First-principles data

Task: estimate the DFT (r2SCAN) result for LiTaO3 (R3c) (LiNbO3-type structure, in tension along [10-11], other stresses relaxed) (remark: past the first instability in r2SCAN).
Answer: ε<sub>trans</sub> along [-12-10] at ε<sub>axial</sub> = +15% -1.7 %, ε<sub>trans</sub> along [-12-10] at ε<sub>axial</sub> = +17.5% -1.7 %, ε<sub>trans</sub> along [-12-10] at ε<sub>axial</sub> = +18.9% -1.6 %, ε<sub>trans</sub> along [-12-10] at ε<sub>axial</sub> = +20% -1.5 %, ε<sub>trans</sub> along [-12-10] at ε<sub>axial</sub> = +21.2% -1.4 % and ε<sub>trans</sub> along [-12-10] at ε<sub>axial</sub> = +22.5% -1.1 %

Task: estimate the DFT (r2SCAN) result for an ordered alloy with C substituting for 1 of 8 Al atoms in AlN (No. 186) (wurtzite, charge-neutral Al<sub>7</sub>CN<sub>8</sub> supercell, space group P3m1, uniaxial tension along [0001], other stress components relaxed) (remark: run without spin, though a magnetic state lies lower at the highest stress).
Answer: transverse strain perpendicular to the loading direction and to [2-1-10] at 1% tensile strain -0.2 %, transverse strain perpendicular to the loading direction and to [2-1-10] at 2.5% tensile strain -0.5 %, transverse strain perpendicular to the loading direction and to [2-1-10] at 5% tensile strain -0.8 %, transverse strain perpendicular to the loading direction and to [2-1-10] at 6.2% tensile strain -1.0 %, transverse strain perpendicular to the loading direction and to [2-1-10] at 7.5% tensile strain -1.2 % and transverse strain perpendicular to the loading direction and to [2-1-10] at 8.1% tensile strain -1.2 %

Q: What does DFT (r2SCAN) give for TiN (Fm-3m) (under a constant hydrostatic tension of 2 GPa, in tension along [111], other stresses relaxed, stress and strain counted from the hydrostatic state)?
A: The ε<sub>trans</sub> along [1-10] at ε<sub>axial</sub> = +1% is -0.2 %, the ε<sub>trans</sub> along [1-10] at ε<sub>axial</sub> = +2.5% is -0.6 %, the ε<sub>trans</sub> along [1-10] at ε<sub>axial</sub> = +5% is -1.1 %, the ε<sub>trans</sub> along [1-10] at ε<sub>axial</sub> = +7.5% is -1.5 %, the ε<sub>trans</sub> along [1-10] at ε<sub>axial</sub> = +10% is -1.9 % and the ε<sub>trans</sub> along [1-10] at ε<sub>axial</sub> = +12.5% is -2.3 %.

Task: estimate the DFT (r2SCAN) result for Rh (No. 225) (pulled along [100] under a steady isostatic pressure of 8 GPa, otherwise free to deform, stress and strain zeroed after pressurization) (remark: run without spin, though a magnetic state lies lower at the highest stress).
Answer: ε<sub>trans</sub> along [010] at ε<sub>axial</sub> = +1% -0.3 %, ε<sub>trans</sub> along [010] at ε<sub>axial</sub> = +2.5% -0.7 %, ε<sub>trans</sub> along [010] at ε<sub>axial</sub> = +5% -1.4 %, ε<sub>trans</sub> along [010] at ε<sub>axial</sub> = +7.5% -2.0 % and ε<sub>trans</sub> along [010] at ε<sub>axial</sub> = +10% -2.6 %

Task: estimate the DFT (r2SCAN) result for Ge (No. 227) (under [111] uniaxial compressive stress).
Answer: lateral strain ε<sub>lat</sub> normal to the plane containing the load axis and [1-10] at 20% longitudinal compressive strain 6.6 %

Task: estimate the DFT (r2SCAN) result for MoSi2 (I4/mmm) (C11b structure, under a constant hydrostatic pressure of 8 GPa, in tension along [100], other stresses relaxed, stress and strain counted from the hydrostatic state) (remark: past the first instability in r2SCAN).
Answer: ε<sub>trans</sub> along [010] at ε<sub>axial</sub> = +15% -3.8 %, ε<sub>trans</sub> along [010] at ε<sub>axial</sub> = +16% -4.1 %, ε<sub>trans</sub> along [010] at ε<sub>axial</sub> = +17.5% -5.3 % and ε<sub>trans</sub> along [010] at ε<sub>axial</sub> = +20% -8.4 %

Task: estimate the DFT (r2SCAN) result for GaAs (F-43m) (under a constant hydrostatic pressure of 4 GPa, in tension along [111], other stresses relaxed, stress and strain counted from the hydrostatic state).
Answer: ε<sub>trans</sub> along [1-10] at ε<sub>axial</sub> = +15% -2.0 %, ε<sub>trans</sub> along [1-10] at ε<sub>axial</sub> = +17.5% -2.0 %, ε<sub>trans</sub> along [1-10] at ε<sub>axial</sub> = +20% -2.0 % and ε<sub>trans</sub> along [1-10] at ε<sub>axial</sub> = +22.5% -1.9 %

Task: estimate the DFT (r2SCAN) result for WSi2 (I4/mmm) (C11b structure, under a constant hydrostatic pressure of 8 GPa, in tension along [100], other stresses relaxed, stress and strain counted from the hydrostatic state) (remark: past the first instability in r2SCAN).
Answer: transverse strain perpendicular to the loading direction and to [010] at 15% tensile strain -1.7 %, transverse strain perpendicular to the loading direction and to [010] at 16.2% tensile strain -1.7 % and transverse strain perpendicular to the loading direction and to [010] at 17.5% tensile strain -1.7 %

Q: What does DFT (r2SCAN) give for SiO2 (P3121) (α-quartz structure, in tension along [0001], other stresses relaxed) (remark: past the first instability in r2SCAN)?
A: The ε<sub>trans</sub> along [2-1-10] at ε<sub>axial</sub> = +47.5% is -11.4 %.

Q: What does DFT (r2SCAN) give for CoAl (Pm-3m) (in tension along [111], other stresses relaxed) (remark: run without spin, though a magnetic state lies lower at the highest stress)?
A: The ε<sub>trans</sub> along [1-10] at ε<sub>axial</sub> = +30% is -5.3 % and the ε<sub>trans</sub> along [1-10] at ε<sub>axial</sub> = +32.5% is -5.7 %.

Task: estimate the DFT (r2SCAN) result for MgO (No. 225) ([111] tensile deformation with full transverse and shear relaxation).
Answer: transverse strain perpendicular to the loading direction and to [1-10] at 15% tensile strain -0.8 %

Task: estimate the DFT (r2SCAN) result for InP (No. 216) (under [111] uniaxial compressive stress).
Answer: lateral strain ε<sub>lat</sub> normal to the plane containing the load axis and [1-10] at 0.8% longitudinal compressive strain 0.2 %, lateral strain ε<sub>lat</sub> normal to the plane containing the load axis and [1-10] at 2% longitudinal compressive strain 0.5 %, lateral strain ε<sub>lat</sub> normal to the plane containing the load axis and [1-10] at 4% longitudinal compressive strain 1.0 %, lateral strain ε<sub>lat</sub> normal to the plane containing the load axis and [1-10] at 6% longitudinal compressive strain 1.5 %, lateral strain ε<sub>lat</sub> normal to the plane containing the load axis and [1-10] at 8% longitudinal compressive strain 2.0 % and lateral strain ε<sub>lat</sub> normal to the plane containing the load axis and [1-10] at 10% longitudinal compressive strain 2.6 %

Task: estimate the DFT (r2SCAN) result for Ta (No. 229) (relaxed [111] tensile loading at a fixed hydrostatic pressure of −2 GPa, stress and strain measured from equilibrium at that pressure) (remark: the structure may change to another form before the highest stress; past the first instability in r2SCAN).
Answer: ε<sub>trans</sub> along [1-10] at ε<sub>axial</sub> = +20% -5.7 %, ε<sub>trans</sub> along [1-10] at ε<sub>axial</sub> = +22.5% -6.1 %, ε<sub>trans</sub> along [1-10] at ε<sub>axial</sub> = +25% -6.5 %, ε<sub>trans</sub> along [1-10] at ε<sub>axial</sub> = +27.5% -7.0 %, ε<sub>trans</sub> along [1-10] at ε<sub>axial</sub> = +30% -7.4 % and ε<sub>trans</sub> along [1-10] at ε<sub>axial</sub> = +32.5% -7.8 %

Q: What does DFT (r2SCAN) give for CoSi<sub>2</sub> (No. 225) (fluorite lattice, pulled along [100], free to deform laterally and in shear) (remark: run without spin, though a magnetic state lies lower at the highest stress; past the first instability in r2SCAN)?
A: The ε<sub>trans</sub> along [010] at ε<sub>axial</sub> = +15% is -4.9 %, the ε<sub>trans</sub> along [010] at ε<sub>axial</sub> = +17.5% is -5.5 %, the ε<sub>trans</sub> along [010] at ε<sub>axial</sub> = +20% is -6.1 %, the ε<sub>trans</sub> along [010] at ε<sub>axial</sub> = +22.5% is -6.6 %, the ε<sub>trans</sub> along [010] at ε<sub>axial</sub> = +25% is -7.0 % and the ε<sub>trans</sub> along [010] at ε<sub>axial</sub> = +27.5% is -7.4 %.

Q: What does DFT (r2SCAN) give for TaN (P-6m2) (WC-type structure, in compression along [0001], other stresses relaxed)?
A: The lateral strain ε<sub>lat</sub> normal to the plane containing the load axis and [2-1-10] at 0.8% longitudinal compressive strain is 0.1 %, the lateral strain ε<sub>lat</sub> normal to the plane containing the load axis and [2-1-10] at 2% longitudinal compressive strain is 0.3 %, the lateral strain ε<sub>lat</sub> normal to the plane containing the load axis and [2-1-10] at 4% longitudinal compressive strain is 0.8 %, the lateral strain ε<sub>lat</sub> normal to the plane containing the load axis and [2-1-10] at 6% longitudinal compressive strain is 1.2 %, the lateral strain ε<sub>lat</sub> normal to the plane containing the load axis and [2-1-10] at 8% longitudinal compressive strain is 1.6 % and the lateral strain ε<sub>lat</sub> normal to the plane containing the load axis and [2-1-10] at 10% longitudinal compressive strain is 2.1 %.

Task: estimate the DFT (r2SCAN) result for AlNi (No. 221) ([100] tensile deformation with full transverse and shear relaxation).
Answer: transverse strain perpendicular to the loading direction and to [010] at 30% tensile strain -9.6 %, transverse strain perpendicular to the loading direction and to [010] at 32.5% tensile strain -9.9 %, transverse strain perpendicular to the loading direction and to [010] at 35% tensile strain -10.2 % and transverse strain perpendicular to the loading direction and to [010] at 37.5% tensile strain -10.4 %